Computed values

zinc-blende ZnSe in F-43m, Cl on Se's site next to Li on Zn's site, charge 0, atom: Li with 1 Cl at 2.46 Å and 3 Se at 2.48 Å, part of the defect by r²SCAN ΔSCF (remark: such values missed their lab check, which had only other elements) => Li 1s core-level shift with respect to Li_Zn in the -1 charge state 1.02 eV, initial-state Li 1s binding-energy shift with respect to the Li_Zn defect with charge -1 0.82 eV, final-state contribution to the Li 1s core-level shift relative to Li on the Zn site in charge state -1 0.20 eV